At the r2SCAN-D4/SMD//B3LYP-D4 level, H<sub>3</sub>O⁺-mediated Si–O bond hydrolysis in Si(OSiH<sub>3</sub>)F<sub>2</sub>–OSiH<sub>3</sub> (SiO<sub>2</sub> cluster model) in aqueous solution (6 additional explicit water molecules, 1 M etchant, associative mechanism) (remark: this method missed its lab check; probably too high, as the hydronium must stay beside the bond) shows an activation free energy at 25 °C (largest rise from the reactants or any earlier minimum) of 56.1 kJ/mol and a per-bond log10 TST rate (rate in s⁻¹) for 1 M etchant at T = 25 °C of 3.0.

At the RPBE//r2SCAN+rVV10 level, the etch step (*Ge)SiH2F → *GeH + SiHF(g) (SiHF leaving) on H-Ge(111) surface with each top Ge atom singly terminated (lateral cell size: 1.25 nm²) (remark: r2SCAN+rVV10 missed its lab check on desorption) shows an energy of reaction to form the isolated products of 2.05 eV.

At the HSE06 at r2SCAN's lattice level, a Sc–N defect pair (Sc<sub>Al</sub>–N<sub>i</sub>) in w-aluminum nitride (charge -1, Cs symmetry, local vibrational mode: the 2nd highest of 2, mainly a stretch of Al-N) (remark: may lie within the host's longitudinal optical band) shows an ω<sub>harm</sub> of 907 cm^-1.

At the ωB97M-V//r2SCAN+rVV10 level, the reaction Y* + 3 F* + HNMe2(g) → Y vacancy + YF2(NMe2)(g) + HF(g) at a top Y atom (originally bonded to 3 O and 3 F) on fluorinated bixbyite Y2O3(111), with 3.1 F per nm² (1.94 nm² cell) (remark: r2SCAN+rVV10 missed its lab check on which materials etch) shows an overall ΔE per removed atom of 10.42 eV.

According to r2SCAN ΔSCF on r2SCAN+rVV10 geometries, a C atom (bonded to 3 H and C; one of 4 alike) of intact adsorbed Si(OEt)4 on dried amorphous SiO2, with strained, exposed Si and 1.4 free OH per nm² (coverage 0.69 per nm²) (remark: its lab check passed, but had no case like this; one small patch, and a learned potential made the glass; the surface is metastable, as it has a lower form; at best metastable, as a reacted form is lower) has an E<sub>B</sub>(C 1s) (adsorbate-free surface E<sub>vac</sub> = 0, calibrated to one experimental line) of 290.99 eV.

According to r2SCAN+rVV10, the reaction Sn* + en(g) → Sn(en)* (en = ethylenediamine) at a top Sn atom (originally bonded to 6 F) on SnF4(001) (1.65 nm² cell) (remark: not checked against measurements) has a reaction energy of ligand uptake of -2.69 eV.

According to optB88-vdW//rev-vdW-DF2, HBr(ad) → Br(ad) + H(ad) on the Si-terminated tetragonal MoSi<sub>2</sub>(112) slab pre-dosed with 6.5 Br per nm² (periodic surface cell of 1.24 square nanometres) (remark: the same calculation in rev-vdW-DF2 missed its lab check on clean surfaces' barriers; the layer has a lower arrangement that the search missed; the surface itself rearranges) has a transition-state energy referenced to the vapour-phase reactant of 0.18 eV and a ΔE<sub>TS</sub> relative to the clean surface (gas-phase reference for both) of 0.47 eV.

According to harmonic transition-state theory on optB88-vdW//rev-vdW-DF2, the reaction Ni(CH2CHCH2)(Cp)* → Ni(Cp)* + CH2CHCH2* on Ni/Si-terminated NiSi(111) precovered with 2.6 N(CH3)2 per nm² (periodic surface cell of 1.16 square nanometres) (remark: the same calculation in rev-vdW-DF2 missed its lab check on clean surfaces' barriers; the layer rearranges into a higher form than its reference, and a lower one may exist; the barrier may be too high, as the path starts above the reactants' lowest state; may be too fast, as any rise to the separated fragments isn't counted) has a log10 k<sub>fwd</sub> (s⁻¹) at 200 °C of 4.5, a log10 k<sub>fwd</sub> (s⁻¹) at 300 °C of 6.0 and a log10 k<sub>fwd</sub> (s⁻¹) at 400 °C of 7.2.

According to harmonic transition-state theory on rev-vdW-DF2, cleavage of SiH<sub>3</sub>Cl* into SiH<sub>3</sub>* and Cl* on CsCl-structured RuSi(110) with Ru/Si termination and 12.3 preadsorbed F per nm² (periodic surface cell of 0.97 square nanometres) (remark: this method missed its lab check on clean surfaces' barriers; the layer has a lower arrangement that the search missed; the barrier may be far too high, as the path may not begin at the reactant's lowest pose; the surface itself rearranges; counts from the reactant's rearranged layer; the top may be too high, as its layer is in a higher form than the reactant's; may include a further rebuilding of the surface; only an estimate, as no saddle converged) has a decadic logarithm of the reactive sticking coefficient at 300 °C in the absence of blocking by the layer of -12.5.

At the optB86b-vdW on r2SCAN geometries level, solute In atoms in Ni<sub>2</sub>Si (dinickel silicide) in Pnma (chemical potentials bounded by the elemental phases or spontaneous vacancy formation, competing compounds not considered) (remark: the same calculation in r2SCAN missed its lab check) shows a Ni-rich equilibrium activation enthalpy of diffusion via V_Ni, with its most stable site as the zero of energy of 4.96 eV and an equilibrium E<sub>a</sub> for Ni-vacancy-assisted diffusion from the ground-state site, Si-rich of 1.74 eV.

According to rev-vdW-DF2, the reaction SiH2Cl2* → SiHCl2* + H* on Si-terminated PtSi(011) (axes b < a < c) precovered with 3.8 CH3 per nm² (periodic surface cell of 1.58 square nanometres) has a silicon-hydrogen distance in the activated complex (bond being broken) of 1.57 Å, a magnitude of the imaginary frequency at the transition state in the rigid-slab approximation of 141 cm^-1, a total net Bader charge of the adsorbed species in the TS geometry of -0.25 e and a ZPE(TS) − ZPE(reactant state) of -0.06 eV.

According to DD-PBE0 on HSE06 geometries, Co replacing Sn (Co<sub>Sn</sub>) in rutile stannic oxide (charge -1, spin 2, about D2h symmetry, nucleus: Sn with 6 O at 2.05 to 2.09 Å, 3.68 Å from the atom with the most spin, mean of 4 alike) has a ∫(ρ↑ − ρ↓) dV over the atom's Voronoi cell of 0.002 electrons.